Computed values

P for Si in plane 2 (site 4, with 1 Ni and 4 Si as neighbours) at a contact of amorphous Ni0.50Si0.50 on Si, sample 2 | r2SCAN (our DFT code, unrelaxed) | E$_{seg}$ (bulk → site) -0.504 eV | Φ$_{Bn}$ shift -0.394 eV
O adsorbed on monolayer Al on Pt(111) | HSE06 (our DFT code, free layers: 2, k points: 12, layers: 4) | E$_{ads}$(O) at 1/4 ML -4.67 eV | differential O adsorption energy from 1/4 to 1/2 ML -5.00 eV | differential O adsorption energy from 1/2 to 1 ML -5.48 eV | work function change at 1/4 ML 0.14 eV
chemisorbed oxygen on Ca(111) | PET-MAD (a learned potential) | E$_{ads}$(O) at 1/4 ML -6.84 eV | differential O adsorption energy from 1/4 to 1/2 ML -6.63 eV | differential O adsorption energy from 1/2 to 1 ML -6.48 eV | wavenumber of the perpendicular mode of adsorbed O at 1/4 ML 261 cm^-1
Ru (10$\bar{1}$4) GB + C interstitial (site #1) | r2SCAN (CP2K, on a learned potential's structure) | resistance-area product 0.6706 fΩ m²
oxygen adsorbed on Ti(0001) strained by +2% | BEEF-vdW (Quantum ESPRESSO) | E$_{ads}$(O) at 1/4 ML -5.89 eV | wavenumber of the perpendicular mode of adsorbed O at 1/4 ML 443 cm^-1
a Σ7(123) grain boundary in W with B in hole 1, in a 2-fold cell | PET-MAD (a learned potential) | E$_{seg}$ per defect -3.26 eV | GB energy 0.891 J/m^2 | grain boundary expansion 0.389 Å
a Σ5(210) grain boundary in Co with its tight atom taken out | LDA (SIESTA, on a learned potential's structure, single-ζ) | resistance-area product 0.5465 fΩ m²
O$_{2}$ on O-covered Re(0001) (θ$_{O}$ = 1/2 ML) | the mean of r2SCAN and BEEF-vdW | E$_{a}$ for O$_{2}$ dissociation 0.00 eV | O$_{2}$ dissociative chemisorption energy -5.90 eV | work function before O$_{2}$ adsorption 5.72 eV
O$_{2}$ on 1/2 ML O/Os(0001) under -3% lattice strain | BEEF-vdW (Quantum ESPRESSO) (remark: may be unconverged) | work function before O$_{2}$ adsorption 6.08 eV
Σ19(116) grain boundary in Cu with S in hole 1 and its roomy atom taken out and its tight atom taken out | PET-MAD (a learned potential) | E$_{seg}$ per defect -0.706 eV | grain boundary expansion 0.727 Å
Σ17(530) tungsten grain boundary with chlorine in interstice 1, phosphorus in interstice 3 and the host atom at the small-volume site removed | PET-MAD (a learned potential) | E$_{seg}$ per defect -2.68 eV | GB energy -0.202 J/m^2 | grain boundary expansion 1.33 Å
substitutional As on Si site 1 (2 Ge and 2 Si neighbors) in layer 1 of the a-Ti$_{0.50}$(Si,Ge)0.50/Si$_{0.5}$Ge$_{0.5}$ interface (sample 12) | a tunnelling model on r2SCAN (our DFT code, unrelaxed) | log10(ρc [Ω·cm²]) -9.31
As replacing Si in atomic plane 1 of the interface between amorphous Ti$_{0.50}$Si$_{0.50}$ and Si (site 4, coordinated to 3 Ti and 3 Si, wide sample 1) | PET-MAD (a learned potential, unrelaxed) | E$_{seg}$ (bulk → site) -0.0403 eV
B hopping along O-Si⁴⁺-NH(for O) at a thick rough Si(001)/SiO2 interface, model C (around 15: Si-O-Si 134° and 142°) with charge +1 | PET-MAD (a learned potential) | reaction energy of the hop 0.220 eV | migration barrier 2.98 eV
Ga for Si in plane 2 (site 1, with 3 Ge and 1 Si as neighbours) at a contact of amorphous Ti0.50(Si,Ge)0.50 on Si0.5Ge0.5, sample 4 | r²SCAN | volume expansion caused by the dopant 1.25 Å^3 | residual energy E$_{res}$ after removing the dopant 0.00036 eV | residual volume change after dopant removal (absolute value) 0.30 Å^3
P-doped a-Ti$_{0.33}$(Si,Ge)0.67/Si$_{0.5}$Ge$_{0.5}$ contact (sample 3, dopant on Ge site 3 in plane 2, with 1 Ge and 3 Si neighbors) | r²SCAN | volume expansion caused by the dopant -4.93 Å^3 | residual energy E$_{res}$ after removing the dopant 0.00066 eV | residual volume change after dopant removal (absolute value) 0.29 Å^3